crystal	symmetry	case	theory	remark	result
PdCu2Te6	P-31m	+1% biaxial strain parallel to (0001)	r2SCAN-L	-	density of states within about 0.2 eV of the Fermi level 0.544 states/eV per atom
1T-titanium diselenide	-	[11-20] axis strained uniaxially by -0.75%	DFT-LDA	-	density of states within about 0.2 eV of the Fermi level 0.326 states/eV per atom; mean Fermi velocity 4.206 10⁵ m/s; energy relative to the unstrained cell 0.432 meV/atom; uniaxial stress, positive in tension -0.857 GPa
Mn2FeNi3	P4/mmm	-	r2SCAN meta-GGA	-	density of states within about 0.2 eV of the Fermi level 0.609 states/eV per atom; spin polarisation near the Fermi level -13.81 %; largest spin moment on one atom 3.241 μB
MnCo	Pm-3m	[001] axis strained by +4.5%, remaining dimensions unchanged	DFT-LDA	-	density of states within about 0.2 eV of the Fermi level 1.040 states/eV per atom; mean Fermi velocity 2.843 10⁵ m/s; spin polarisation near the Fermi level 78.30 %; largest spin moment on one atom 2.574 μB; magnetocrystalline anisotropy (positive for an easy axis) 0.030 meV/atom; magnetocrystalline anisotropy per volume (positive for an easy axis) 0.435 MJ/m³
FeIn2	Fddd	-	r2SCAN meta-GGA	not the ground state	density of states within about 0.2 eV of the Fermi level 0.588 states/eV per atom; spin polarisation near the Fermi level -38.54 %; largest spin moment on one atom 2.653 μB
InTe2	P-3m1	-	HSE06+D3(BJ)	-	density of states within about 0.2 eV of the Fermi level 0.431 states/eV per atom; mean Fermi velocity 9.290 10⁵ m/s; energy relative to the Cmcm structure 52.88 meV/atom
copper(I) telluride (Cu2Te)	C2/m	-	HSE06+D3(BJ)	-	density of states within about 0.2 eV of the Fermi level 0.166 states/eV per atom
Ti3Co5	P4/mmm	-	vdW-DF-cx	-	density of states within about 0.2 eV of the Fermi level 1.307 states/eV per atom; spin polarisation near the Fermi level -47.99 %; largest spin moment on one atom 1.299 μB